transition-state theory on optB88-vdW//r2SCAN+rVV10 gives the reaction Ru(EtCp)2 → C14H17Ru* + H* (by C-H scission, on the surface's metal atoms; Ru(EtCp)2 = bis(ethylcyclopentadienyl)ruthenium) at a full inhibitor layer of methanethiol (bound by MeSH → CH3S* + ½ H2; 6.2 per nm²), less one molecule per cell, on pristine TiN(100) (10 Pa gas pressure, 1.78 nm² cell) (remark: not checked against measurements; a higher saddle may lie on the way; with estimated vibrations) an Arrhenius activation energy for reaction from the adsorbed state (250 °C) of 2.49 eV, a log10 of the forward rate constant from the adsorbed state (s⁻¹) at 250 °C of -10.5, a log10 of the rate constant of the reverse reaction in s⁻¹ at 250 °C of 7.7 and a log10 γ (γ = reaction probability per collision) at 250 °C of -21.7. ωB97M-V//ωB97X-D3(BJ) gives the gas-phase dissociation BaO → Ba + O (remark: not checked against measurements) a dissociation energy at 0 K of 5.54 eV. DFT-r2SCAN predicts that cleavage fracture on (110) planes in F1 Li1 [#225] (cleavage across an interplanar gap of 1.41 Å, exposing Li and F atoms on each side) (remark: on a k-mesh that may miss the band edges) has a computed Eg with the two halves rigidly pulled apart by 1.05 Å of 7.63 eV, a computed Eg with the two halves rigidly pulled apart by 1.4 Å of 6.94 eV, a computed Eg with the two halves rigidly pulled apart by 1.9 Å of 6.32 eV, a computed Eg with the two halves rigidly pulled apart by 2.6 Å of 5.92 eV and a computed Eg with the two halves rigidly pulled apart by 3.6 Å of 5.85 eV. rev-vdW-DF2 predicts that adsorbed CCCC on Si-terminated NbSi2(10-12) (remark: this method missed its lab check) has a ΔEf [CH4(g)/H2(g) reference] of 5.52 eV. DFT-r2SCAN predicts that an O atom (bonded to 1 In, 1 Ga and 2 Zn; 2.55 Å from the defect) at an O vacancy (charge +2; the missing O was bonded to 2 In, 1 Ga and 1 Zn; nearest metals Zn at 2.2 Å, In at 2.5 Å, In at 2.6 Å, Ga at 3.0 Å and Ga at 3.3 Å) in low-density amorphous InGaZnO4 (5.53 g/cm³) (remark: such values missed their lab check; a learned potential made the glass; includes a lasting rearrangement of the glass) has a NQCC C_Q for ¹⁷O of -3.36 MHz and an EFG asymmetry parameter η of 0.73. ωB97M-V//ωB97X-D3(BJ) predicts that the gas-phase DI process e⁻ + CF3CH=CHCF3 → 2e⁻ + CF3CHCHCF2⁺ + F (parent molecule: (E)-1,1,1,4,4,4-hexafluoro-2-butene) has a 0 K thermochemical threshold energy of 13.00 eV. r2SCAN+rVV10 predicts that the reaction HfCl4 → HfCl3* + Cl* at a full inhibitor layer of 1-hexyne (bound by BuCCH → C6H9* + ½ H2; 6.3 per nm²) on bare Ru(0001) (1.57 nm² cell) (remark: not checked against measurements; from a constrained structure, not a true saddle; the inhibitors move aside, over an unknown barrier) has an ETS − E(separated reactants) of 6.02 eV, an energy barrier with respect to the adsorbed state of 6.36 eV and a shift of the transition-state energy by the inhibitor, inhibited less uninhibited surface, each at its best site of 8.83 eV. r2SCAN+rVV10 gives adsorbed C2H6 on bare Ir(111) (associative (non-dissociative) adsorption at 0.98 nm⁻²) a shortest H_ads–Ir_surf bond distance of 2.40 Å, a largest Δr(C–H) upon adsorption of 0.015 Å and a largest adsorption-induced change in C-C bond length of -0.008 Å. ωB97M-V/SMD//B3LYP-D4 predicts that the second transition state in the aqueous cleavage of the Si-Si bond of Si(SiH3)2(OH)-SiH3 (a cluster model of silicon) by HF2⁻ (6 further explicit waters, etchant at 1 mol/L, associative path; at this point: Si-Si breaks and H transfer) has a WBI(Si–Si_leaving) of 0.05, an IAO-derived charge of the silicon center of 1.09 e and a net atomic charge of the leaving Si from IAO population analysis of -0.25 e. CCSD(T)//ωB97X-D3(BJ) predicts that the electron-impact fragmentation of WOBr4 gas into the cation WOBr3⁺ and the atomic anion Br⁻ (remark: not checked against measurements; some of this molecule's thresholds have a large triples correction) has a 0 K thermochemical threshold energy of 6.55 eV. r2SCAN-D4//ωB97X-D3(BJ) gives the F⁺ + Zn + 2e⁻ channel in the electron ionization of gas-phase ZnF (remark: not checked against measurements) a 0 K thermochemical threshold energy of 20.64 eV. DD-PBE0 gives a substitutional fluorine impurity (F_O) in an amorphous oxide of In and Ga in the atomic ratio 1:2 (n-type limit (EF at the CBM), chemical potentials set by ½F2 and ½O2, original first shell of the O site: Ga at 1.82 Å, In at 2.10 and 2.21 Å) (remark: a learned potential made the glass; not checked against measurements; one site in one model) an E_f (q = +1) of -0.42 eV.